1. C12H10I3N2Sb [P-1]: r2SCAN+rVV10 shifted to the HSE06 gap principal refractive index at 589 nm (axis inclined 18° to c) 2.22, refractive index at 589 nm in a direction 16° from the b axis 2.28, n(589 nm) at 11° from the a axis 2.47